Q: What does ωB97M-V with measured sublimation enthalpies and rev-vdW-DF2's formation energy of the solid give for the reaction Ta(CH3O)5(g) + 2 SiH4(g) → TaSi2(s) + 5 CO(g) + 23/2 H2(g) (remark: this method missed its lab check)?
A: The 298 K reaction enthalpy is 7.03 eV.